## beta-InSe, nanosheet, 1 layer
HSE06@PBE results
ionization potential (IP): 6.45 eV

## MgPbS2 (space group Pmmn), (010) surface, 17.1 Å film
r²SCAN results
ionization potential (IP): 4.72 eV

## BiSbSeTe2, Bi_Sb⁰ in a sheet, 20-atom cell
HSE results
ionization potential (IP): 5.58 eV

## WSSe (space group P3m1, no. 156), nanosheet, 4 layers
vdW-DF-cx results
remark: doubtful
ionization potential (IP): 4.60 eV